Al0.867Sc0.133N (space group P63mc), random alloy by DFT-HSE06 -> computed band gap including spin-orbit coupling 5.32 eV
CuGa0.625Al0.375Te2 (space group I-42d, #122), random substitutional alloy by DFT-HSE06 -> computed band gap including spin-orbit coupling 1.45 eV, computed bowing constant of the band gap 0.41 eV